We ran PBEsol on HSE06 geometries on a nearest-neighbor W<sub>Hf</sub>–Ca<sub>Hf</sub> pair in monoclinic hafnia (charge +1, spin 1/2, about C1 symmetry, nucleus: Hf with 7 O at 2.05 to 2.26 Å, 3.78 Å from the atom with the most spin) (remark: this charge is never the stable one; the isotropic part lacks core polarization) and found that its isotropic ¹⁷⁷Hf hyperfine coupling a is -4.31 MHz and its axial ¹⁷⁷Hf hyperfine coupling b (A∥ = a + 2b) is 0.02 MHz.